Compound & Space group & System & Theory & Remark & Result & measured \\
\hline
Li6YLuAs4 & C2/m & +2% (100) biaxial strain & PET-OMat-S (machine-learned potential) & - & lowest Γ-point phonon frequency excluding acoustic modes (imaginary reported as negative) 76.71 1/cm & - \\
Ca6ZrSe8 & Fm-3m & -2.4% (111) biaxial strain & HSE06 & - & theoretical energy band gap 2.38 eV & - \\
MgZn3Se3Te & P3m1 & -1% (11-20) biaxial strain & HSE06 & - & cell volume per atom 25.1 Å3/atom & - \\
MgCaRh2Ge2 & P4mm & - & PBEsol & - & formation energy -0.67 eV per atom & - \\
YAP (YAlO3) & - & - & WC & doubtful: it includes the strain energy of another functional's geometry & formation energy -3.44 eV per atom & formation enthalpy = -1813.4 kJ/mol (perovskite, 298 K) \\
Sc2InGaO6 & P-3m1 & - & GW (G0W0 from PBEsol) & - & theoretical minimum direct band gap 3.568 eV & - \\
BaIrPdO6 & P312 & - & LAK & - & net magnetization 0.33 μB per atom & - \\
chalcopyrite ZnSnSb2 & - & +0.75% (110) biaxial strain & optB88-vdW & - & energy relative to the unstrained structure 0.850 meV per atom; mean in-plane stress (negative in compression) 0.604 GPa & - \\